{"formula": "F–Mo pair (neutral atoms, isolated)", "case": "lowest state identified, atoms colliding head-on, vs. initial relative kinetic energy", "xc": "scalar-relativistic Hartree-Fock", "remark": "not checked against measurements", "closest-approach distance at 1000 eV [Å]": 0.4559, "closest-approach distance at 3000 eV [Å]": 0.2978}
{"formula": "H–Nb pair (neutral atoms, isolated)", "case": "lowest state identified, atoms colliding head-on, vs. initial relative kinetic energy", "xc": "scalar-relativistic MP2", "remark": "not checked against measurements", "closest-approach distance at 1000 eV [Å]": 0.1829, "closest-approach distance at 3000 eV [Å]": 0.0973}
{"formula": "Ne–Na pair (neutral atoms, isolated)", "case": "lowest state identified, atoms colliding head-on, vs. initial relative kinetic energy", "xc": "scalar-relativistic Hartree-Fock", "remark": "not checked against measurements", "closest-approach distance at 1000 eV [Å]": 0.3183, "closest-approach distance at 3000 eV [Å]": 0.186}
{"formula": "Y–Ir pair (neutral atoms, isolated)", "case": "lowest state identified, atoms colliding head-on, vs. initial relative kinetic energy", "xc": "scalar-relativistic r2SCAN", "remark": "not checked against measurements; lacks spin-orbit coupling, which matters here", "closest-approach distance at 1 eV [Å]": 1.684, "closest-approach distance at 3 eV [Å]": 1.643, "closest-approach distance at 10 eV [Å]": 1.541, "closest-approach distance at 30 eV [Å]": 1.385, "closest-approach distance at 100 eV [Å]": 1.164}
{"formula": "an isolated pair of neutral N and Sr atoms", "case": "lowest electronic state found, head-on collision, by centre-of-mass energy", "xc": "scalar-relativistic MP2", "remark": "not checked against measurements; less sure, as one determinant describes the pair poorly", "closest-approach distance at 30 eV [Å]": 1.067}
{"formula": "Ca–As pair (neutral atoms, isolated)", "case": "lowest state identified, atoms colliding head-on, vs. initial relative kinetic energy", "xc": "scalar-relativistic LDA", "remark": "not checked against measurements", "closest-approach distance at 1000 eV [Å]": 0.529, "closest-approach distance at 3000 eV [Å]": 0.3614}
{"formula": "an isolated pair of neutral P and Rh atoms", "case": "lowest electronic state found, head-on collision, by centre-of-mass energy", "xc": "scalar-relativistic PBE0", "remark": "not checked against measurements", "closest-approach distance at 1 eV [Å]": 1.601, "closest-approach distance at 3 eV [Å]": 1.538, "closest-approach distance at 10 eV [Å]": 1.406, "closest-approach distance at 30 eV [Å]": 1.227, "closest-approach distance at 100 eV [Å]": 0.996, "closest-approach distance at 300 eV [Å]": 0.777}
{"formula": "O–Mg pair (neutral atoms, isolated)", "case": "lowest state identified, atoms colliding head-on, vs. initial relative kinetic energy", "xc": "scalar-relativistic Hartree-Fock", "remark": "not checked against measurements", "closest-approach distance at 1 eV [Å]": 1.442, "closest-approach distance at 3 eV [Å]": 1.349, "closest-approach distance at 10 eV [Å]": 1.180, "closest-approach distance at 30 eV [Å]": 0.975, "closest-approach distance at 100 eV [Å]": 0.678, "closest-approach distance at 300 eV [Å]": 0.4777}
{"formula": "Se–Sr pair (neutral atoms, isolated)", "case": "lowest state identified, atoms colliding head-on, vs. initial relative kinetic energy", "xc": "scalar-relativistic MP2", "remark": "not checked against measurements", "closest-approach distance at 3000 eV [Å]": 0.4379}
{"formula": "H–Te pair (neutral atoms, isolated)", "case": "lowest state identified, atoms colliding head-on, vs. initial relative kinetic energy", "xc": "scalar-relativistic Hartree-Fock", "remark": "not checked against measurements", "closest-approach distance at 1 eV [Å]": 1.243, "closest-approach distance at 3 eV [Å]": 1.160, "closest-approach distance at 10 eV [Å]": 0.997, "closest-approach distance at 30 eV [Å]": 0.791, "closest-approach distance at 100 eV [Å]": 0.542, "closest-approach distance at 300 eV [Å]": 0.3601}
{"formula": "an isolated pair of neutral Cs and Re atoms", "case": "lowest electronic state found, head-on collision, by centre-of-mass energy", "xc": "scalar-relativistic CCSD(T)", "remark": "not checked against measurements", "closest-approach distance at 300 eV [Å]": 1.023, "closest-approach distance at 1000 eV [Å]": 0.763, "closest-approach distance at 3000 eV [Å]": 0.562}
{"formula": "an isolated pair of neutral Ni and Te atoms", "case": "lowest electronic state found, head-on collision, by centre-of-mass energy", "xc": "scalar-relativistic CCSD(T)", "remark": "not checked against measurements; less sure, as one determinant describes the pair poorly", "closest-approach distance at 1 eV [Å]": 1.789, "closest-approach distance at 3 eV [Å]": 1.710}
{"formula": "P–Kr pair (neutral atoms, isolated)", "case": "lowest state identified, atoms colliding head-on, vs. initial relative kinetic energy", "xc": "scalar-relativistic Hartree-Fock", "remark": "not checked against measurements", "closest-approach distance at 1 eV [Å]": 2.709, "closest-approach distance at 3 eV [Å]": 2.251, "closest-approach distance at 10 eV [Å]": 1.673, "closest-approach distance at 30 eV [Å]": 1.358, "closest-approach distance at 100 eV [Å]": 1.042, "closest-approach distance at 300 eV [Å]": 0.753}
{"formula": "an isolated pair of neutral Mn and Sr atoms", "case": "lowest electronic state found, head-on collision, by centre-of-mass energy", "xc": "scalar-relativistic LDA", "remark": "not checked against measurements", "closest-approach distance at 1 eV [Å]": 1.894, "closest-approach distance at 3 eV [Å]": 1.714, "closest-approach distance at 10 eV [Å]": 1.491, "closest-approach distance at 30 eV [Å]": 1.269, "closest-approach distance at 100 eV [Å]": 1.018, "closest-approach distance at 300 eV [Å]": 0.801}
{"formula": "an isolated pair of neutral Ba and Pt atoms", "case": "lowest electronic state found, head-on collision, by centre-of-mass energy", "xc": "scalar-relativistic PBE0", "remark": "not checked against measurements", "closest-approach distance at 300 eV [Å]": 1.026, "closest-approach distance at 1000 eV [Å]": 0.775, "closest-approach distance at 3000 eV [Å]": 0.571}
{"formula": "B–Ar pair (neutral atoms, isolated)", "case": "lowest state identified, atoms colliding head-on, vs. initial relative kinetic energy", "xc": "scalar-relativistic Hartree-Fock", "remark": "not checked against measurements", "closest-approach distance at 1000 eV [Å]": 0.2959, "closest-approach distance at 3000 eV [Å]": 0.1672}